With r²SCAN+rVV10, we obtain for a full inhibitor layer of (dimethylamino)trimethylsilane (bound by SiMe3(NMe2) → SiC5H14N* + ½ H2) on bare tetragonal W$_2$N(001), β-Mo$_2$N-type (1.46 nm² supercell, coverage of 2.0 molecules/nm²) (remark: the slab has a lower form) a mean length of the C-W bonds to the surface of 2.22 Å, a mean length of the N-W bonds to the surface of 2.37 Å, a mean Bader charge of a molecule's largest adsorbed fragment of -0.57 e and a change in the cell's dipole moment from the uninhibited surface (positive if its positive end points outward) of 1.09 e Å.